According to PBE0-D3(BJ)//ωB97X-D3(BJ), the gas-phase dissociative electron attachment e⁻ + MgMe(OH) → Mg(OH)⁻ + CH3 (remark: not checked against measurements) has a thermodynamic threshold energy at 0 K of 1.48 eV. According to PBE0-D3(BJ)//ωB97X-D3(BJ), the gas-phase DEA pathway of Fe(CO)4(NH3) with Fe(CO)4⁻ as the ionic fragment and NH3 as the neutral fragment (remark: not checked against measurements; the double hybrid and the other functionals disagree) has a thermodynamic threshold energy at 0 K of -1.27 eV. According to ωB97M-V//ωB97X-D3(BJ), the gas-phase dissociative ionization e⁻ + TiF4(NCMe) → TiF3(NCMe)⁺ + F + 2 e⁻ (NCMe: acetonitrile) (remark: not checked against measurements) has a thermodynamic threshold energy at 0 K of 12.21 eV. At the PBE0-D3(BJ)//ωB97X-D3(BJ) level, the gas-phase electron–FeBr2(CO)2 collision process yielding the FeBr(CO)2⁺ fragment ion, a neutral Br atom and 2 free electrons (remark: not checked against measurements) shows a thermodynamic threshold energy at 0 K of 10.57 eV.